First-principles data

| Formula | Symmetry | Functional | Result |
|---|---|---|---|
| PtNi5 | Cm | DFT (r2SCAN) | volume 12 Å³/atom |
| SrV10O15 | Cmce | r²SCAN+U | largest spin moment within a sphere 1.73 μB; best other order less best altermagnet 0.0 meV per magnetic atom |
| HfLaGe | I4/mmm | DFT (r2SCAN) | states at the Fermi level per eV per atom of its element (La 5d) 0.51; states at the Fermi level per eV per atom of its element (La 4f) 0.049; states at the Fermi level per eV per atom of its element (Hf 5d) 0.78; states at the Fermi level per eV per atom of its element (Ge 4s) 0.006; states at the Fermi level per eV per atom of its element (Ge 4p) 0.12 |
| ZrTi2O6 | Cm | DFT (r2SCAN) | gap slope with pressure 8.5 meV/GPa; theoretical gap slope with log volume -1.51 eV; theoretical least direct gap slope with log volume -1.51 eV; hydrostatic bulk modulus 177 GPa |
| TiCo2Ga5 | I4/mmm | DFT (r2SCAN) | states at the Fermi level 0.47 per eV per atom |
| Au3Sr2P | Pmm2 | DFT (r2SCAN) | unscreened plasma energy of free electrons 4.20 eV; least unscreened plasma energy over polarisations 2.98 eV; lowest plasmon 11.39 eV; sunlight absorbed by an opaque piece 55 %; daylight through a 10 nm film 47 %; width of hyperbolic range 0.00 eV |
| Hf2Pt3 | Cmcm | DFT (r2SCAN) | wavelength (dip in reflectance) 650 nm; reflectance (dip in reflectance) 34 % |
| BiPdCl6 | C2/m | r²SCAN+rVV10 | electron effective mass 0.93 m_e |
| ScRuRhGa | F-43m | DFT (r2SCAN) | colour CIELAB (L*) 73; colour CIELAB (a*) 3; colour CIELAB (b*) 9; colour CIELAB (C*) 9 |
| CoLa2O5 | P1 | r²SCAN+U | mean Bader charge (La) 2.18 e; mean Bader charge (Co) 1.65 e; mean Bader charge (O) -1.20 e |
| AlAg2Ba | R-3m | DFT (r2SCAN) | field gradient Vzz (Al) 2.09 ×10²¹ V/m²; field gradient's asymmetry (Al) 0.00; quadrupole coupling size (Al) 7.42 MHz; highest NQR line (Al) 2.23 MHz |
| CrZn4Se5 | Cm | DFT (r2SCAN) | mean Bader charge (Zn) 0.83 e; mean Bader charge (Cr) 1.08 e; mean Bader charge (Se) -0.88 e |
| HgAgLiI4 | I-4 | r²SCAN+rVV10 | electron effective mass 0.44 m_e |
| Na3Y2ScSe6 | C2/m | r²SCAN+rVV10 | electron density of states mass 1.4 m_e; effective density of conduction states at 300 K 3.9e+19 per cm³; distance to the next conduction band 0.29 eV; hole mass 0.71 m_e; hole density of states mass 1.4 m_e; effective density of valence states at 300 K 4.1e+19 per cm³ |
| NbNa2RbBr8 | P-1 | r²SCAN+rVV10 | mean Bader charge (Rb) 0.88 e; mean Bader charge (Na) 0.87 e; mean Bader charge (Nb) 2.17 e; mean Bader charge (Br) -0.60 e |
| PdBiSr2O6 | P21/c | DFT (r2SCAN) | field gradient Vzz (Sr) -4.70 ×10²¹ V/m²; field gradient's asymmetry (Sr) 0.59; quadrupole coupling size (Sr) 34.7 MHz; highest NQR line (Sr) 5.62 MHz; field gradient Vzz (Bi) -2.96 ×10²¹ V/m²; field gradient's asymmetry (Bi) 0.67 |